Calculated properties

crystal  case  method  remark  thermochemical threshold E_th(0 K) [eV]
gas-phase ion-pair process e⁻ + Fe(CO)(NO)₂ → Fe(CO)(NO)⁺ + NO⁻ + e⁻  -  B2GP-PLYP-D3(BJ)//ωB97X-D3(BJ)  not checked against measurements; a ground state's spin is unsure  8.86
electron-induced loss of a singly charged iodine cation from gas-phase GeClI leaving neutral GeCl and 2 free electrons  -  r2SCAN-D4//ωB97X-D3(BJ)  not checked against measurements  13.22
gas-phase dissociative ionization e⁻ + MoCl5(OMe2) → MoCl5⁺ + Me2O + 2 e⁻  -  ωB97M-V//ωB97X-D3(BJ)  not checked against measurements; far from the other functionals  10.13
the gas-phase dissociative electron attachment e⁻ + LaMe2(OH) → LaMe(OH) + CH3⁻  -  CCSD(T)//ωB97X-D3(BJ)  not checked against measurements  2.53
the gas-phase dissociative ionization e⁻ + SiFClBr → SiFCl⁺ + Br + 2 e⁻  -  B2GP-PLYP-D3(BJ)//ωB97X-D3(BJ)  not checked against measurements  12.06
the gas-phase dissociative electron attachment e⁻ + CH2SiH3 → SiH3CH + H⁻  parent molecule: silylmethyl radical  CCSD(T)//ωB97X-D3(BJ)  not checked against measurements  3.67
gas-phase dissociative ionization e⁻ + TiF3(NMe2) → TiF2(NMe2) + F⁺ + 2 e⁻  -  r2SCAN-D4//ωB97X-D3(BJ)  not checked against measurements  23.59
SiH₃SiHCl + H⁻ channel of DEA to gaseous Si₂H₅Cl  parent molecule: chlorodisilane  r2SCAN-D4//ωB97X-D3(BJ)  not checked against measurements  2.88
dissociative electron ionization of gaseous (CF₃CO)₂O to CF₃C(O)OCO⁺ (as an ion–neutral complex), CF₃ and 2 electrons  parent molecule: trifluoroacetic anhydride  B2GP-PLYP-D3(BJ)//ωB97X-D3(BJ)  this method's mean absolute error is over its lab check's limit  10.89
SbO₂ + Br⁻ channel of DEA to gaseous SbO₂Br  -  PBE0-D3(BJ)//ωB97X-D3(BJ)  not checked against measurements  -1.24
electron-induced loss of a singly charged fluorine cation from gas-phase HfF₄(OH₂) leaving neutral HfF₃(OH₂) and 2 free electrons  -  PBE0-D3(BJ)//ωB97X-D3(BJ)  not checked against measurements  24.25
non-resonant production of the Mo⁺/I⁻ ion pair by electron impact on gaseous MoI  -  PBE0-D3(BJ)//ωB97X-D3(BJ)  not checked against measurements  6.82